RuOsB$_{4}$ [Pmm2, orthorhombic], under biaxial strain of +1% in the (001) plane | DFT (PBEsol) | a-axis lattice constant 2.885 angstrom | b-axis length 4.695 angstrom | unit-cell edge length c 4.026 angstrom | calculated density 10.19 g/cm3 | mean nearest-neighbor separation 1.949 angstrom | shortest Ru–neighbor distance in the first coordination shell 2.158 angstrom
Li$_{6}$SiWTe$_{8}$ [P$\bar{4}$2m, tetragonal], under biaxial strain of -1.6% in the (001) plane | DFT (PBE) | a-axis lattice constant 6.564 angstrom | unit-cell edge length c 13.18 angstrom | calculated density 3.725 g/cm3 | mean nearest-neighbor separation 2.627 angstrom | shortest Te–neighbor distance in the first coordination shell 2.555 angstrom | distance from tellurium to the furthest atom in its first coordination sphere 2.855 angstrom